Simulation summary

At the DFT (r2SCAN) level, HfCd2In in P4/mmm shows an absorptive part of the interband relative permittivity at 0.5 eV of 17, an absorptive part of the interband relative permittivity at 0.75 eV of 18, an absorptive part of the interband relative permittivity at 1 eV of 18, an absorptive part of the interband relative permittivity at 1.25 eV of 17, an absorptive part of the interband relative permittivity at 1.5 eV of 17 and an absorptive part of the interband relative permittivity at 2 eV of 25.
According to DFT (r2SCAN), La2Pt3 in Immm has an absorptive part of the interband relative permittivity at 3 eV of 14 and an absorptive part of the interband relative permittivity at 5 eV of 11.
At the DFT (r2SCAN) level, ScZrNS in R3m shows an absorptive part of the interband relative permittivity at 0.5 eV of 49, an absorptive part of the interband relative permittivity at 0.75 eV of 42, an absorptive part of the interband relative permittivity at 1 eV of 28, an absorptive part of the interband relative permittivity at 1.25 eV of 22, an absorptive part of the interband relative permittivity at 1.5 eV of 18 and an absorptive part of the interband relative permittivity at 2 eV of 14.
According to DFT (r2SCAN), Y2CuGa2 in P4/mbm has an absorptive part of the interband relative permittivity at 0.5 eV of 49, an absorptive part of the interband relative permittivity at 0.75 eV of 40, an absorptive part of the interband relative permittivity at 1 eV of 30, an absorptive part of the interband relative permittivity at 1.25 eV of 30, an absorptive part of the interband relative permittivity at 1.5 eV of 29 and an absorptive part of the interband relative permittivity at 2 eV of 14.
According to DFT (r2SCAN), Zr2Co2Ag in P4/mbm has an absorptive part of the interband relative permittivity at 0.5 eV of 54, an absorptive part of the interband relative permittivity at 0.75 eV of 40, an absorptive part of the interband relative permittivity at 1 eV of 32, an absorptive part of the interband relative permittivity at 1.25 eV of 28, an absorptive part of the interband relative permittivity at 1.5 eV of 31 and an absorptive part of the interband relative permittivity at 2 eV of 25.
At the DFT (r2SCAN) level, CaPd6Ag6 in Immm shows an absorptive part of the interband relative permittivity at 0.5 eV of 78, an absorptive part of the interband relative permittivity at 0.75 eV of 47, an absorptive part of the interband relative permittivity at 1 eV of 29, an absorptive part of the interband relative permittivity at 1.25 eV of 18, an absorptive part of the interband relative permittivity at 1.5 eV of 15 and an absorptive part of the interband relative permittivity at 2 eV of 12.
According to DFT (r2SCAN), CaMgIn2 in P4/mmm has an absorptive part of the interband relative permittivity at 0.5 eV of 41, an absorptive part of the interband relative permittivity at 0.75 eV of 36, an absorptive part of the interband relative permittivity at 1 eV of 38, an absorptive part of the interband relative permittivity at 1.25 eV of 37, an absorptive part of the interband relative permittivity at 1.5 eV of 28 and an absorptive part of the interband relative permittivity at 2 eV of 14.
At the DFT (r2SCAN) level, GdMgAg2 in Fm-3m shows an absorptive part of the interband relative permittivity at 3 eV of 6.2 and an absorptive part of the interband relative permittivity at 5 eV of 7.1.
According to DFT (r2SCAN), Tm4Ni13C4 in Cmmm has an absorptive part of the interband relative permittivity at 0.5 eV of 72, an absorptive part of the interband relative permittivity at 0.75 eV of 49, an absorptive part of the interband relative permittivity at 1 eV of 34, an absorptive part of the interband relative permittivity at 1.25 eV of 27, an absorptive part of the interband relative permittivity at 1.5 eV of 23 and an absorptive part of the interband relative permittivity at 2 eV of 19.
At the r2SCAN+rVV10 level, Ba2GaGeAs in Pmmn shows an absorptive part of the interband relative permittivity at 0.5 eV of 16, an absorptive part of the interband relative permittivity at 0.75 eV of 19, an absorptive part of the interband relative permittivity at 1 eV of 13, an absorptive part of the interband relative permittivity at 1.25 eV of 7.0, an absorptive part of the interband relative permittivity at 1.5 eV of 7.8 and an absorptive part of the interband relative permittivity at 2 eV of 11.
At the DFT (r2SCAN) level, Mn4Ir2GaSi in P-4m2 shows an absorptive part of the interband relative permittivity at 0.5 eV of 20, an absorptive part of the interband relative permittivity at 0.75 eV of 28, an absorptive part of the interband relative permittivity at 1 eV of 22, an absorptive part of the interband relative permittivity at 1.25 eV of 27, an absorptive part of the interband relative permittivity at 1.5 eV of 28 and an absorptive part of the interband relative permittivity at 2 eV of 20.
According to r2SCAN+rVV10, Sn4SbTe2Se in P2/m has an absorptive part of the interband relative permittivity at 3 eV of 14 and an absorptive part of the interband relative permittivity at 5 eV of 2.8.
At the DFT (r2SCAN) level, Pt6BBi2 in C2/m shows an absorptive part of the interband relative permittivity at 3 eV of 18 and an absorptive part of the interband relative permittivity at 5 eV of 9.5.
At the DFT (r2SCAN) level, TaVNiIr in Pmmm shows an absorptive part of the interband relative permittivity at 0.5 eV of 66, an absorptive part of the interband relative permittivity at 0.75 eV of 60, an absorptive part of the interband relative permittivity at 1 eV of 46, an absorptive part of the interband relative permittivity at 1.25 eV of 38, an absorptive part of the interband relative permittivity at 1.5 eV of 35 and an absorptive part of the interband relative permittivity at 2 eV of 31.
At the r2SCAN+rVV10 level, La2NiAs in Cmcm shows an absorptive part of the interband relative permittivity at 0.5 eV of 37, an absorptive part of the interband relative permittivity at 0.75 eV of 24, an absorptive part of the interband relative permittivity at 1 eV of 20, an absorptive part of the interband relative permittivity at 1.25 eV of 13, an absorptive part of the interband relative permittivity at 1.5 eV of 11 and an absorptive part of the interband relative permittivity at 2 eV of 11.
According to r2SCAN+rVV10, vanadium disulfide (VS2) in P63mc has an absorptive part of the interband relative permittivity at 3 eV of 5.4 and an absorptive part of the interband relative permittivity at 5 eV of 10.
According to DFT (r2SCAN), YPt3Al9 in R32 has an absorptive part of the interband relative permittivity at 3 eV of 21 and an absorptive part of the interband relative permittivity at 5 eV of 8.2.
At the r2SCAN+rVV10 level, CaEuPBr in R3m shows an absorptive part of the interband relative permittivity at 0.5 eV of 6.7, an absorptive part of the interband relative permittivity at 0.75 eV of 4.6, an absorptive part of the interband relative permittivity at 1 eV of 3.4, an absorptive part of the interband relative permittivity at 1.25 eV of 2.1, an absorptive part of the interband relative permittivity at 1.5 eV of 1.1 and an absorptive part of the interband relative permittivity at 2 eV of 1.5.
According to DFT (r2SCAN), LaAg6Si2 in P4/mmm has an absorptive part of the interband relative permittivity at 0.5 eV of 80, an absorptive part of the interband relative permittivity at 0.75 eV of 43, an absorptive part of the interband relative permittivity at 1 eV of 26, an absorptive part of the interband relative permittivity at 1.25 eV of 22, an absorptive part of the interband relative permittivity at 1.5 eV of 18 and an absorptive part of the interband relative permittivity at 2 eV of 14.
At the DFT (r2SCAN) level, LaPt3Sb in I4mm shows an absorptive part of the interband relative permittivity at 3 eV of 15 and an absorptive part of the interband relative permittivity at 5 eV of 7.2.
At the DFT (r2SCAN) level, Pd8AgGe2 in Immm shows an absorptive part of the interband relative permittivity at 0.5 eV of 84, an absorptive part of the interband relative permittivity at 0.75 eV of 52, an absorptive part of the interband relative permittivity at 1 eV of 39, an absorptive part of the interband relative permittivity at 1.25 eV of 35, an absorptive part of the interband relative permittivity at 1.5 eV of 29 and an absorptive part of the interband relative permittivity at 2 eV of 19.
At the DFT (r2SCAN) level, HfZr2InB in P4/mmm shows an absorptive part of the interband relative permittivity at 3 eV of 21 and an absorptive part of the interband relative permittivity at 5 eV of 7.6.
At the DFT (r2SCAN) level, Cu2AuAsS4 in I-42m shows an absorptive part of the interband relative permittivity at 0.5 eV of 4.2, an absorptive part of the interband relative permittivity at 0.75 eV of 6.6, an absorptive part of the interband relative permittivity at 1 eV of 19, an absorptive part of the interband relative permittivity at 1.25 eV of 14, an absorptive part of the interband relative permittivity at 1.5 eV of 6.1 and an absorptive part of the interband relative permittivity at 2 eV of 4.6.
At the DFT (r2SCAN) level, Fe5Al3 in Im-3m shows an absorptive part of the interband relative permittivity at 3 eV of 13 and an absorptive part of the interband relative permittivity at 5 eV of 6.2.
At the DFT (r2SCAN) level, MgRhZn in Imma shows an absorptive part of the interband relative permittivity at 3 eV of 9.0 and an absorptive part of the interband relative permittivity at 5 eV of 5.7.
At the DFT (r2SCAN) level, ZrRhGe2 in Pbam shows an absorptive part of the interband relative permittivity at 3 eV of 15 and an absorptive part of the interband relative permittivity at 5 eV of 13.
According to DFT (r2SCAN), Y3RhIr2In2Ge in Amm2 has an absorptive part of the interband relative permittivity at 0.5 eV of 79, an absorptive part of the interband relative permittivity at 0.75 eV of 48, an absorptive part of the interband relative permittivity at 1 eV of 35, an absorptive part of the interband relative permittivity at 1.25 eV of 21, an absorptive part of the interband relative permittivity at 1.5 eV of 19 and an absorptive part of the interband relative permittivity at 2 eV of 14.
At the DFT (r2SCAN) level, LaNi4In in F-43m shows an absorptive part of the interband relative permittivity at 3 eV of 13 and an absorptive part of the interband relative permittivity at 5 eV of 12.
At the DFT (r2SCAN) level, Ag4Se in I4/m shows an absorptive part of the interband relative permittivity at 3 eV of 12 and an absorptive part of the interband relative permittivity at 5 eV of 5.9.
At the DFT (r2SCAN) level, Pd6Cu5Te in Immm shows an absorptive part of the interband relative permittivity at 0.5 eV of 90, an absorptive part of the interband relative permittivity at 0.75 eV of 58, an absorptive part of the interband relative permittivity at 1 eV of 41, an absorptive part of the interband relative permittivity at 1.25 eV of 33, an absorptive part of the interband relative permittivity at 1.5 eV of 27 and an absorptive part of the interband relative permittivity at 2 eV of 18.
According to DFT (r2SCAN), CaMgAuGa in Cmc21 has an absorptive part of the interband relative permittivity at 0.5 eV of 38, an absorptive part of the interband relative permittivity at 0.75 eV of 41, an absorptive part of the interband relative permittivity at 1 eV of 36, an absorptive part of the interband relative permittivity at 1.25 eV of 28, an absorptive part of the interband relative permittivity at 1.5 eV of 17 and an absorptive part of the interband relative permittivity at 2 eV of 16.
At the DFT (r2SCAN) level, HfPd2Pt in Cmcm shows an absorptive part of the interband relative permittivity at 3 eV of 22 and an absorptive part of the interband relative permittivity at 5 eV of 10.